DFT results

compound & symmetry & system & theory & remark & energy of formation [eV] \\
\hline
ordered Ba0.75Sr0.25 & P6_3/mmc & neutral barium vacancy defect (Vac_{Ba}), 24-atom cell, Sr-rich & DFT-PBE & doubtful: it includes the strain energy of another functional's geometry & 1.78 \\
cesium niobium oxide (Cs3NbO8) & I-42m & neutral cesium vacancy defect (Vac_{Cs}) (8-fold site), 48-atom cell, from the pure elements & DFT-r2SCAN & - & 4.22 \\
WMoP3As & Cm & neutral P vacancy (next to 1 P), 36-atom cell, from the pure elements & DFT-r2SCAN & doubtful: it includes the strain energy of another functional's geometry & 3.14 \\
SnGe2Si3N8 & C2 & neutral Si-on-Ge antisite, 28-atom cell, from the pure elements & MACE-MPA-0 (machine-learned potential) & - & -2.19 \\
ordered Hf0.25Zr0.5Ti0.25N & Pmm2 & neutral zirconium vacancy defect (Vac_{Zr}) (site 1 of 2), 32-atom cell, from the pure elements & DFT-PBE & - & 4.53 \\
TaNb3N4 & P-6m2 & neutral Nb vacancy (site 1 of 2), 32-atom cell, from the pure elements & DFT-PBEsol & - & 4.01 \\
ordered W0.5Mo0.5STe & P3m1 & neutral molybdenum on the tungsten site (Mo_{W}) (next to 6 Te), 36-atom cell, from the pure elements & rSCAN & doubtful: it includes the strain energy of another functional's geometry & -0.68 \\
ordered Mo0.5W0.5S2 & - & neutral tungsten vacancy defect (Vac_{W}) in a sheet, 36-atom cell, from the pure elements & DFT-PBEsol & - & 7.40 \\
sulvanite-type copper tantalum sulfide & P-43m & neutral native sulfur interstitial (S_{i}), 32-atom cell, from the pure elements & PET-OMat-S (machine-learned potential) & - & 1.38 \\
ZrTiSi2 & Pmc21 & neutral Ti-on-Zr antisite, 32-atom cell, from the pure elements & DFT-PBE & doubtful: it includes the strain energy of another functional's geometry & 0.19 \\
LiNbO3-type lithium metatantalate & - & neutral oxygen vacancy defect (Vac_{O}), 40-atom cell, from the pure elements & DFT-PBEsol & - & 6.60 \\
ordered InP0.5As0.5 & Cm & neutral indium vacancy defect (Vac_{In}) (site 5 of 6), 24-atom cell, from the pure elements & MACE-MPA-0 (machine-learned potential) & - & 2.63 \\
ordered CdS0.5Se0.5 & R-3m & neutral native cadmium interstitial (Cd_{i}), 28-atom cell, from the pure elements & DFT-PBE & - & 1.33 \\
Au (gold) & - & neutral oxygen at an interstitial site (O_{i}), 27-atom cell, from the pure elements & SevenNet-0 (machine-learned potential) & - & 0.78 \\
ordered Sn0.5Si0.5O2 & P-42_1m & neutral tin vacancy defect (Vac_{Sn}), 24-atom cell, from the pure elements & DFT-r2SCAN & doubtful & 10.60 \\
NaS2 (disodium tetrasulfide) & I-42d & neutral sodium vacancy defect (Vac_{Na}) (4-fold site), 24-atom cell, Na-rich & SevenNet-0 (machine-learned potential) & - & 1.98 \\